Task: estimate the RPBE//rev-vdW-DF2 result for the reaction Al(N(CH3)2)3Cl* → Al(N(CH3)2)2Cl* + N(CH3)2* on Al/Cu-terminated θ-CuAl2(101) (remark: this method puts whole depositions too far uphill; the surface itself rearranges).
Answer: reaction energy E$_{rxn}$, non-interacting separate adsorbates -0.73 eV

Task: estimate the HSE06-D3(BJ)//r2SCAN+rVV10 result for the ligand transfer F* + Al(NMe2)3 → NMe2* + AlF(NMe2)2, which hands NMe2 to a top Li atom (originally bonded to 5 F) on (100) facet of LiF (1.18 nm^2 surface supercell) (remark: not checked against measurements; a surface atom is also pulled from its site).
Answer: energy of the adsorbed products relative to the separated reactants, before desorption 0.22 eV

Q: What does rev-vdW-DF2 give for Al(CH$_3$)$_2$ClF* → Al(CH$_3$)$_2$Cl* + F* on the Al-terminated D0₂₃ ZrAl$_3$(110) surface (remark: this method puts whole depositions too far uphill)?
A: The reaction energy E$_{rxn}$, non-interacting separate adsorbates is 0.10 eV.

Q: What does rev-vdW-DF2 give for the reaction cyclo[C(CH$_3$)(SiCl)CHCHCHCH]* → cyclo[C(CH$_3$)(Si)CHCHCHCH]* + Cl* on Si-terminated ZrSi$_2$(021) (axes c < a < b) (remark: not checked against measurements)?
A: The reaction energy E$_{rxn}$, non-interacting separate adsorbates is -0.90 eV.

Task: estimate the RPBE//rev-vdW-DF2 result for Ta–F bond cleavage in TaF* on Si-terminated TaSi$_2$(10$\bar{1}$2) precovered to 3.9 Cl per nm² (cell cross-section 1.53 nm^2) (remark: this method puts whole depositions too far uphill; an adsorbed state may be short-lived).
Answer: reaction energy E$_{rxn}$, non-interacting separate adsorbates 1.22 eV

Task: estimate the r2SCAN on r2SCAN+rVV10 geometries result for the reaction Ga-O + HBr → Ga-Br + H-O of one molecule with one Ga-O bond in Ga$_2$O$_3$ (amorphous) (one site selected for a low-lying transition state and product, d(Ga–O) = 1.79 Å, ∠Ga–O–Ga = 103°, attacked Ga with 4 O neighbors, leaving O with 2 Ga) (remark: the same calculation in r2SCAN+rVV10 missed its lab check on reaction energies; a learned potential made the glass; other bonds change too; the search is unsure in glasses with a metal; the molecule falls apart with no barrier; the attacked bond doesn't fully break).
Answer: overall reaction energy from the free gas molecule and guest-free glass to the product (negative if downhill) -1.22 eV

Task: estimate the ωB97M-V//r2SCAN+rVV10 result for the reaction O-H* + O-GeF3* → (O)2GeF2* + HF (later ligand exchange; following O-H* + GeF4 → O-GeF3* + HF; the grafted Ge is bonded to one O and one OH of the surface) on non-crystalline SiO$_2$ with 4.1 surface OH per nm² (periodic surface cell, 1.45 nm²) (remark: not checked against measurements; one patch of a glass that a learned potential made).
Answer: reaction energy to the separated products 0.62 eV, E$_{rxn}$, adsorbed final state, no desorption 0.42 eV and desorption energy of the gaseous product 0.19 eV

Task: estimate the optB88-vdW//rev-vdW-DF2 result for the reaction Ir(Me-amd)(CO)$_2$* → Ir(CH$_3$NC(CH$_3$)NCH$_2$)(CO)$_2$* + H* on Ir(111) precovered with 23.6 B per nm² (1.61 nm² cell, Me-amd: N,N'-dimethylacetamidinate) (remark: this method puts whole depositions too far uphill; the surface itself rearranges; the layer rearranges into a higher form than its reference, and a lower one may exist; the search may have missed a lower arrangement of the layer).
Answer: reaction energy E$_{rxn}$, non-interacting separate adsorbates -2.29 eV